α-cristobalite SiO2(101) with 4.9 single Si-OH groups per nm², reaction O-SiMe3* + [AlMe2(OiPr)]2 → O-Al2Me3(OiPr)2* + SiMe4 (inhibitor's displacement; following O-H* + SiMe3(NMe2) → O-SiMe3* + HNMe2; the grafted Si is bonded to one O of the surface), 1.63 nm² supercell / ωB97M-V//r2SCAN+rVV10 (remark: not checked against measurements) / forward reaction barrier from the adsorbed state: 2.98 eV / apparent barrier referenced to separated reactants: 1.98 eV / reverse barrier height with respect to the products in their adsorbed state: 3.29 eV / overall activation energy, largest rise from any state to a later one, with desorption included: 2.98 eV